Calculated properties

orthorhombic perovskite BaTiO<sub>3</sub>, cerium incorporated on the barium sublattice (Ce<sub>Ba</sub>), 1/6 substitution
functional: OFR2
remark: doubtful: the moment doesn't fit the electron count, so bands are partly filled on this k-mesh
cell spin magnetic moment: 1.191 μB
largest atomic spin magnetic moment: 0.864 μB

Cd2B2O5 (space group P-1), Hg substituting for B (site 1 of 2), 1 in 8
functional: r2SCAN
cell spin magnetic moment: 1 μB
largest atomic spin magnetic moment: 0.404 μB

Sn<sub>3</sub>PtS<sub>7</sub>Se (space group Cm), indium incorporated on the tin sublattice (In<sub>Sn</sub>) (next to 6 S), 1/6 substitution
functional: r2SCAN
remark: doubtful
cell spin magnetic moment: 0.906 μB
largest atomic spin magnetic moment: 0.200 μB

CaAl<sub>2</sub>O<sub>4</sub> (calcium aluminum oxide) (space group P2<sub>1</sub>/m), phosphorus incorporated on the oxygen sublattice (P<sub>O</sub>) (site 2 of 4), with 3.12% phosphorus
functional: GAM
cell spin magnetic moment: 1 μB
largest atomic spin magnetic moment: 0.328 μB

delafossite YCuO<sub>2</sub> (space group R-3m), niobium incorporated on the copper sublattice (Nb<sub>Cu</sub>), with 14.3% niobium
functional: HSE06
cell spin magnetic moment: 2 μB

Cd<sub>2</sub>GeAs<sub>4</sub> (space group Pnma), molybdenum incorporated on the cadmium sublattice (Mo<sub>Cd</sub>), 1/8 substitution
functional: PBEsol
remark: doubtful: the moment doesn't fit the electron count, so bands are partly filled on this k-mesh
cell spin magnetic moment: 0.886 μB
largest atomic spin magnetic moment: 0.428 μB

MoCo5 (space group P-62m), Pt substituting for Co (next to 9 Co and 3 Mo), 1 in 30
functional: r2SCAN
remark: doubtful: two programs disagree under PBEsol
cell spin magnetic moment: 39.15 μB

LaY<sub>3</sub>Sc<sub>4</sub>O<sub>12</sub> (lanthanum yttrium scandium oxide) (space group Pm), lead incorporated on the scandium sublattice (Pb<sub>Sc</sub>) (site 2 of 2), 1/8 substitution
functional: r2SCAN+rVV10
cell spin magnetic moment: 1 μB
largest atomic spin magnetic moment: 0.206 μB

Mg<sub>3</sub>Cd<sub>2</sub>ZnTe<sub>6</sub> (magnesium cadmium zinc telluride) (space group P-4m2), neutral cadmium vacancy defect (Vac<sub>Cd</sub>), 48-atom supercell
functional: r2SCAN
remark: doubtful
cell spin magnetic moment: 0.215 μB
largest atomic spin magnetic moment: 0.076 μB

MgHg<sub>2</sub>ZnTe<sub>4</sub> (magnesium mercury zinc telluride) (space group R3m), bismuth incorporated on the tellurium sublattice (Bi<sub>Te</sub>) (next to 3 Hg and 1 Zn), 1/16 substitution
functional: HSE06
remark: doubtful
cell spin magnetic moment: 0.000 μB
largest atomic spin magnetic moment: 0.000 μB

ordered Sn<sub>0.5</sub>Ge<sub>0.5</sub> (space group P-6m2), neutral tin vacancy defect (Vac<sub>Sn</sub>) (site 2 of 3), 36-atom supercell
functional: r2SCAN
remark: doubtful: the moment doesn't fit the electron count, so bands are partly filled on this k-mesh
cell spin magnetic moment: 0.726 μB
largest atomic spin magnetic moment: 0.151 μB

Sr<sub>3</sub>Cr<sub>2</sub>O<sub>8</sub> (strontium chromium oxide) (space group R-3m), neutral oxygen vacancy defect (Vac<sub>O</sub>) (5-fold site), 26-atom supercell
functional: HISS
cell spin magnetic moment: 6 μB
largest atomic spin magnetic moment: 1.641 μB